wurtzite gallium nitride [P6_3mc, hexagonal], defect pair of the N vacancy and an O-on-N substitution / DFT-HSE06 (remark: shallow levels aren't counted) / maximum stable defect charge q: 4 e / lowest stable charge state q_min: 0 e
F4La2S2Sr [I4/mmm, tetragonal], hole self-trapping / DFT-r2SCAN / self-trapping energy: 0.34 eV / height of the level above the top of the valence band: 1.22 eV / energy cost of the lattice distortion: 0.88 eV
Mg5NiO6 [C2/m, monoclinic], (131) face, Mg5NiO6 termination above Mg5NiO6 / r2SCAN+U / surface energy γ: 1.10 J m-2
monazite-type bismuth phosphate, O vacancy, site 4e, (x, y, z) = (0.41, 0.2, 0.12), μ limit with the lowest defect E_form / r2SCAN with HSE06 band edges (remark: further charges may be stable) / E_form (E_F at midgap): 0.43 eV
ZnInGeAs3 [Cm], Sn on In's site / DFT-HSE06 / (0/+) donor level above the valence band: 0.30 eV / (0/+) donor level below the conduction band: 0.00 eV
Cu2GeSTe3Zn [Cm, monoclinic], (110) face, half a plane of Te termination above Zn / r2SCAN+rVV10 / work function φ: 4.99 eV
2H-molybdenum disulfide, defect pair of the Mo vacancy and a Cl-on-S substitution / DFT-HSE06 / binding energy for p-type limit, E_F = E_v (> 0 is attractive): 1.52 eV / binding energy for E_F = E_v + E_g/2 (> 0 is attractive): 2.08 eV / binding energy for neutral pair from neutral constituents (> 0 is attractive): 2.41 eV
SrSnF6 [Fm-3m], (100) surface, ending in F over SrSnF4, from the bulk band edges / DFT-HSE06 / ionisation energy: 11.33 eV
Mn2Fe(CN)6 (manganese ferrocyanide) [P-31m, trigonal], (10-11) face, half a plane of N termination above C, half a plane of N and MnC, from the bulk band edges / DFT-r2SCAN / ionisation energy: 8.47 eV
Al5Co6Mn [Cmmm, orthorhombic], (021) face, half a plane of Al termination above Co, Al, Co, Al, Co and Mn / DFT-r2SCAN / surface energy γ: 2.69 J m-2
ZrSiTe (zirconium silicon telluride) [P4/nmm, tetragonal] / r2SCAN+rVV10 / energy of exfoliation: 28.6 meV/Å^2 / layer exfoliation energy (ΔE_exf): 65 meV/atom / monolayer DOS at E_F: 0.24 per eV per atom / single-layer work function Φ: 4.89 eV / monolayer thickness between outermost atomic centers: 7.04 Å
SbSc2Se [Pmmn, orthorhombic], (011) face, Se termination above Sc / DFT-r2SCAN / perpendicular relaxation of the outermost selenium atoms away from the slab's central plane: -0.05 Å